formula & symmetry & case & functional & remark & result \\
\hline
NbTaHfC$_3$ & P$\bar{3}$m1, no. 164 & - & DFT-PBE & - & density of states within about 0.4 eV of the Fermi energy 0.275 states/eV per atom \\
PtSeTe & P3m1, no. 156 & two-dimensional crystal, 3-layer & PBE+D3(BJ) & - & energy of cleavage 0.93 J m⁻² \\
HfSSe & P$\bar{3}$m1, no. 164 & two-dimensional crystal, 4-layer & PBE+D3(BJ) & - & electron affinity 5.10 eV \\
ordered Hf$_{0.5}$Ti$_{0.5}$NiSn (110) & Pmn2$_1$, no. 31 & film thickness 11.5 Å & WC & doubtful: the gap is so narrow that the bands may be crossed or inverted & computed bandgap 0.04 eV \\